First-principles data

Q: What does HISS give for interstitial H near the interface of amorphous SiO2 on amorphous InGaZnO4 (model 2) (3.5 Å into the amorphous InGaZnO4 from interface 2, bonded to 1 O at charge +1, bonded to 1 Ga + 1 In at charge -1) (remark: one site in one model; not converged with the cell's size; a charge may be bound only by the small cell; its depth differs with its charge; the same calculation in HSE06 missed its lab check)?
A: The Hubbard U of the defect level, U_eff, with q = 0 as the middle charge state is -6.33 eV.